Simulation summary

r2SCAN+rVV10//rev-vdW-DF2 gives HCHO* → HCO* + H* on Ru(0001) at a DMBD precoverage of 1.3 nm⁻² (1.59 nm² cell, dmbd: 2,3-dimethylbutadiene) (remark: not checked against measurements; an adsorbed state may be short-lived) a ΔE_rxn (species adsorbed separately) of -0.29 eV.

LAK on r2SCAN geometries gives an In atom (bonded to 5 O; 3.58 Å from the defect) at interstitial H (charge -1; as a hydroxyl; nearest metals Zn at 2.6 Å, Zn at 2.7 Å, In at 2.7 Å, Ga at 3.0 Å and Zn at 3.2 Å) in amorphous In-Ga-Zn oxide (In:Ga:Zn = 2:1:2) (remark: such values missed their lab check, which had only other elements; a learned potential made the glass; it may ionize in a larger cell; metals trap two of the electrons, and in HSE06 such forms are almost never as stable as charge +1; includes a lasting rearrangement of the glass) a quadrupole coupling constant C_Q of ¹¹⁵In of -120 MHz.

DFT-PBEsol gives diffusion of the pair of substitutional S and a vacancy on Ru sites in bulk RuAl (remark: the same calculation in r2SCAN missed its lab check; the defect's lowest form includes an antisite, and might come apart; a path might leave an antisite behind) an activation barrier for migration of 2.06 eV.

hybrid DFT (HSE06) predicts that Hf on Y's site next to N on O's site in cubic Y2O3 in Ia-3 (charge +1, spin 1/2, on the Y site with 6 O at a mean 2.28 Å, about C1 symmetry, nucleus: O with 4 Y at 2.21 to 2.34 Å, 4.66 Å from the atom with the most spin) has a p-orbital spin population in the atom's PAW sphere of 0.011 electrons.

HSE06 (relaxed in HSE06) predicts that H at an interstitial site in amorphous In-Ga-Sn oxide (In:Ga:Sn = 1:1:1 at. ratio) (remark: a learned potential made the glass; not checked against measurements; in r2SCAN it would probably ionise first at some sites) has a spread (1σ) over sites in the smallest single-hop diffusion barrier of H among the cations, charge state -1 of 0.27 eV.

DFT (r2SCAN) predicts that Ag segregated at the Σ3 (112)[1-10] symmetric tilt grain boundary in fcc Rh (most stable solute configuration, Γ = 1/0.71 atoms/nm²) has a shortest Ag-Rh distance from the solute of 2.69 Å, a net Bader charge of the Ag solute of 0.09 e and an atomic volume of the Ag solute (Voronoi) of 15.7 Å³.

B3LYP-D4/C-PCM predicts that the aqueous cleavage of the Si-C bond of Si(OH)F2-CH3 (a cluster model of a low-k organosilicate) by OH⁻ with N(CH3)4⁺ (3 further explicit waters, etchant at 1 mol/L, its parts already together, associative path) (remark: this method missed its lab check) has a free energy rise between the two structures that determine the ωB97M-V barrier (25 °C) of 154.0 kJ mol⁻¹.

hybrid DFT (HSE06) predicts that amorphous gallium zinc oxide (1:1 Ga:Zn) with one O replaced by F (O site, d(Ga–O) = 1.86, 1.87 Å and d(Zn–O) = 1.93 Å in the defect-free cell) (remark: a learned potential made the glass; not checked against measurements; one site in one model) has a Fermi level, counted upwards from the conduction band minimum, at which the ion takes two electrons and parts into a neutral O vacancy and a distant ion (charge +1) of -0.25 eV.

HSE06 on r2SCAN geometries predicts that the recoil ejection of N from the surface of bare β-Si3N4(10-10) (outward normal impulse on the nitrogen atom, bound to the surface via 3 silicon neighbors and recessed 0.02 Å from the highest atom, 1.32 nm² simulation cell at 0 K) (remark: not checked against measurements) has a single-point removal energy of neutral N with no geometry optimization of 9.91 eV.

ωB97X-D3(BJ) predicts that the gas-phase adduct of W(OH)3Br2 with H2O preceding protonolysis to W(OH)4Br and HBr (in the doublet electronic state) has a H–Br separation for the bond created by the reaction of 2.75 Å and a H-Br MBO (bond formed on reaction) of 0.03.

DFT (r2SCAN) gives an In dangling bond (backed by two As and two O) near the interface of Al2O3 on In-terminated InAs(001) (1.0 Å into the InAs from interface 1, the upper cation-terminated (001) face of InAs against Al2O3, total charge 0, reaction: In-H → bare In + H in a nearby bond) (remark: one path at one site in one model; the bonds that change differ from those named; not checked against measurements) an energy of the final state relative to the initial state of 0.10 eV.

a collision-limit estimate on ωB97M-V//PBE0-D3(BJ) gives the gas-phase reaction MoCl5(AsH3) → MoCl5 + AsH3 (remark: not checked against measurements; at the collision or kT/h limit) a log10 of the upper limit to the high-pressure-limit rate constant (s⁻¹) at 300 °C of 13.1.

LC-ωPBE-D3(BJ)/SMD//B3LYP-D4 predicts that Si(C2H5)(CH3)2-OSiH3 (a model compound for silanized oxides or low-k films) undergoing Si–O cleavage by HF2⁻ in aqueous medium (associative pathway, 3 additional explicit waters, etchant concentration 1 mol/L) (remark: this method missed its lab check) has a ΔG(separated reactants → reactant complex) at 25 °C of 27.7 kJ mol⁻¹, a ΔG‡(TS1) vs. separated reactants (Si–F formation, 25 °C) of 95.6 kJ mol⁻¹, a Gibbs energy of the addition intermediate at 25 °C measured from the isolated reactants of 86.8 kJ mol⁻¹, a ΔG‡ of the second TS (Si–O scission with H transfer, 25 °C) measured from the separated reactants of 89.4 kJ mol⁻¹ and a Gibbs free energy of the product complex relative to the separated reactants at 25 °C of 32.4 kJ mol⁻¹.

hybrid DFT (HSE06) gives a near-interfacial (V_O + F) defect in the a-Al2O3/bixbyite In2O3(001) heterostructure (2.4 Å from interface 1, on the bixbyite In2O3 side) (remark: one site in one model; not checked against measurements) a binding energy (positive if bound) relative to interstitial F 7.2 Å into the bixbyite In2O3 (Fermi level at the VBM of bixbyite In2O3) of 3.10 eV.

PBEsol on r2SCAN geometries predicts that the recoil ejection of SiI from the surface of Si(100)-(2×1), with one H on each dimer atom, then modified (H replaced by I: 6.8 per nm²) (kick along the outward normal to the group SiI as a whole, which has 3 Si-Si bonds to the surface and whose Si lies 2.45 Å below the highest atom, 1.18 nm² cell at 0 K) (remark: the same calculation in r2SCAN missed its lab check on differences between elements' cohesive energies) has a rigid separation energy of neutral SiI from the surface (no atoms relaxed) of 5.96 eV.

RPBE on r2SCAN geometries predicts that interstitial indium (In(i)) diffusion in ZrB2 in P6/mmm, hexagonal (remark: not checked against measurements; a lower path may be missing) has an in-plane migration barrier, (001) plane of 3.82 eV.

LAK on r2SCAN geometries predicts that an In atom (bonded to 6 O; 3.92 Å from the defect) at an O vacancy with one H 2.4 Å away (charge -1; as H on metal; the missing O was bonded to 2 In, 1 Ga and 1 Zn; the metals nearest to the vacant site are In at 1.5 Å, In at 1.8 Å, Zn at 2.6 Å, Ga at 2.9 Å and Zn at 3.7 Å) in amorphous In-Ga-Zn oxide (In:Ga:Zn = 5:1:3) (remark: such values missed their lab check, which had only other elements; a learned potential made the glass; it may ionize in a larger cell; metals trap two of the electrons, and in HSE06 such forms are almost never as stable as charge +1) has a quadrupole coupling constant C_Q of ¹¹⁵In of 113 MHz.

rev-vdW-DF2 predicts that Hf(CH3O)(MeCp)2(CH3)(NH) adsorbed on Hf/N-terminated HfN(100) (remark: some starts fell apart, so it may be short-lived) has a minimum Hf-Hf bond length between adsorbate and surface of 3.67 Å, a shortest interfacial C–Hf bond, adsorbate C to surface Hf of 2.57 Å, a shortest interfacial O–Hf bond, adsorbate O to surface Hf of 2.21 Å, a shortest interfacial N–Hf bond, adsorbate N to surface Hf of 2.09 Å, a longest Hf-C bond length in the adsorbate of 2.68 Å and a maximum C-C bond length within the adsorbate of 1.50 Å.

LC-ωPBE-D3(BJ)/SMD//B3LYP-D4 gives Si-N bond breaking in silicon nitride (modeled by the cluster Si(NH2)F2-N(SiH3)2) by an aqueous etchant of HF plus HCl (explicit solvation by 3 extra waters, 1 molar etchant in preassociated form, associative channel) (remark: this method missed its lab check) a ΔG(separated reactants → reactant complex) at 25 °C of 15.1 kJ mol⁻¹, a free energy of intermediate 1 (adduct) at 25 °C with respect to the separated reactants of -34.0 kJ mol⁻¹, a free energy of the Si–O bond-forming/H-transfer transition state TS2 at 25 °C relative to the reactants at infinite separation of -29.7 kJ mol⁻¹, a Gibbs free energy change from the separated reactants to the second intermediate, an adduct, at 25 °C of -34.1 kJ mol⁻¹, an Int3 adduct free energy vs. free reactants (25 °C) of -88.8 kJ mol⁻¹ and a G(TS4) − G(separated reactants) for H transfer at 25 °C of -73.1 kJ mol⁻¹.

LAK on r2SCAN geometries gives an In atom (bonded to 6 O at 2.09 to 2.35 Å) in amorphous In-Zn oxide (In:Zn = 5:1) (defect-free, quenched sample 3) (remark: such values missed their lab check, which had only other elements; a learned potential made the glass) a quadrupole coupling constant C_Q of ¹¹⁵In of 191 MHz.

hybrid DFT (HSE06) gives the point defect Mo(Al) in AlGa7As8 in F-43m, cubic (chemically ordered alloy) a highest thermodynamically stable charge state of 1 e and a lowest stable charge state q of -1 e.

DFT (r2SCAN) gives 3C-SiC (F-43m) with V on 3.12% of the C sites (1.5×10²¹ cm⁻³) (periodic array of neutral dopants, at the undoped r2SCAN lattice, site symmetry 3m, no spin-orbit coupling) (remark: not checked against measurements; its carriers are neither clearly free nor bound; the valence band edge is ill-defined) a computed second-lowest majority-spin in-gap impurity band, mean energy above the VBM of 1.35 eV, a computed lower edge of the second-lowest majority-spin in-gap impurity band relative to the valence band maximum of 0.99 eV, a computed upper edge of the second-lowest majority-spin in-gap impurity band relative to the VBM of 1.54 eV, a filling of the second-lowest majority-spin impurity band in the gap of 100 %, a V weight of the second-lowest majority-spin in-gap impurity band of 62 % and a proportion of the second-lowest in-gap impurity band localised on the neighbours of V (majority spin) of 7 %.

RPBE//rev-vdW-DF2 gives MoI4* → MoI3* + I* on Mo(110) precovered with 14.3 Zn/nm² (A = 1.12 nm²) an energy barrier for the surface reaction from the adsorbed initial state of 0.28 eV and a transition-state energy relative to the gas-phase reactant of -0.55 eV.

rev-vdW-DF2 gives an ordered monolayer of the thiol C10H5F17S (R-SH → RS* + H*, R = 1H,1H,2H,2H-perfluorodecyl, H* on a surface anion) on pristine (110) surface of rutile TiO2 (areal density 2.09 nm⁻², 2-molecule supercell) (remark: sensitive to the slab's thickness) a number of gauche defects in the tails of 0 per cell, a number of adsorbate–surface bonds averaged over the molecules of 1 per molecule and a mean d(S_mol–Ti_surf) of 2.37 Å.

harmonic transition-state theory on r2SCAN+rVV10//rev-vdW-DF2 gives MoBr4_ads → MoBr3_ads + Br_ads on silicon-terminated Mo5Si3(110) (remark: the same calculation in rev-vdW-DF2 missed its lab check on barriers; it probably has a faster way to split; no saddle was found on the path) a log10 k_fwd (s⁻¹) at 200 °C of 9.9, a log10 k_fwd (s⁻¹) at 300 °C of 10.5, a log10 k_fwd (s⁻¹) at 400 °C of 10.9, a log10 of the site-normalized backward rate constant in s⁻¹ at unit coverages, 300 °C of -9.2 and a log₁₀ of the surface reaction probability per collision from the gas phase at 300 °C of 0.0.

r2SCAN-D4/SMD//B3LYP-D4 predicts that NH2O⁻-induced Si–Si bond breaking in water at a SiH-Si vertex of the H-passivated Si10 cage mimicking Si(111) (associative pathway, 3 additional explicit waters, etchant concentration 1 mol/L) (remark: this method missed its lab check; the change with temperature is unreliable) has a base-10 logarithm of the per-bond Eyring rate in s⁻¹ at 80 °C and an etchant concentration of 1 mol L⁻¹ of 1.1.

rev-vdW-DF2 predicts that the band of the O-H stretch of hydrogen-bonded OH bonded to Si (the lower in wavenumber of 2 such; one mode per cell) at the reacting site before the step Zr-O-H* + HfCl4 → Zr-O-HfCl3* + HCl (earlier: ZrCl4 binds at O-H and loses Cl as HCl, then H2O replaces the grafted group's Cl with OH, releasing HCl (three times)) on Q³ α-cristobalite SiO2(101) surface (4.9 SiOH nm⁻²) (simulation cell of 1.6 nm²) has an average interatomic distance in the bonds that stretch of 0.997 Å.

r2SCAN+rVV10 on rev-vdW-DF2 geometries predicts that an ordered monolayer of the carboxylic acid C19H38O2 (R-COOH → RCOO* + ½ H2, R = octadecyl) on bare Cu(110) (3.72 molecules per nm², 1 per cell) (remark: not checked against measurements; a thicker slab binds a little more weakly) has a ΔE_rxn per molecule (vs uncoated surface + gas, negative if favourable) of -2.84 eV.

r2SCAN on r2SCAN+rVV10 geometries gives the reaction Ti-O + HF → Ti-F + H-O of one molecule with one Ti-O bond in SrTiO3 glass (on average for 3 bonds taken as representative) (remark: the same calculation in r2SCAN+rVV10 missed its lab check on reaction energies; a learned potential made the glass; the search is unsure in glasses with a metal; many such bonds gave no path; at some sites the attacked bond doesn't fully break) an E(product) − E(empty glass) − E(free molecule) of -0.89 eV.

HSE06 on r2SCAN geometries predicts that diamond-structure Si (Fd-3m) in which O replaces 1.56% of the atoms (N_O = 7.7×10²⁰ cm⁻³) (host at its undoped r2SCAN lattice constants, regularly spaced neutral dopants with local mm2 symmetry, without spin-orbit effects) (remark: not checked against measurements) has a shift caused by doping in the lowest of the levels split from the top of the valence band of -0.148 eV, a spectral weight of the lowest sublevel of the split valence band edge of 53 %, an energy shift upon doping of the second-lowest component of the split valence band maximum of 0.045 eV, a share of the valence-band-edge spectral weight in the second-lowest split level of 30 %, a third-lowest valence band edge sublevel shift on doping of 1.072 eV and a SW of the third-lowest valence-band-edge sublevel of 7 %.

B3LYP-D4/C-PCM gives the third transition state in the aqueous cleavage of the Si-Ge bond of Si(OH)-Ge at a corner of a ten-atom cage cut from silicon and capped with H, as on a (111) face, with Si elsewhere (a cluster model of SiGe) by HF2⁻ (3 further explicit waters, etchant at 1 mol/L, associative path; at this point: H transfer) a d(Si–Ge) for the bond to the leaving group of 3.968 Å and an unsigned wavenumber of the imaginary mode of 1413 1/cm.

LAK on r2SCAN geometries predicts that a Ga atom (bonded to 4 O; 3.59 Å from the defect) at interstitial H (charge -1; as a hydroxyl; nearest metals Ga at 2.5 Å, In at 2.5 Å, In at 2.9 Å, In at 2.9 Å and Ga at 2.9 Å) in a-In-Ga-O (cation ratio In:Ga = 2:1) (remark: such values missed their lab check; a learned potential made the glass; metals trap two of the electrons, and in HSE06 such forms are almost never as stable as charge +1; includes a lasting rearrangement of the glass; the sign means little, as η is near 1) has a ⁷¹Ga quadrupolar coupling constant C_Q of 17.5 MHz.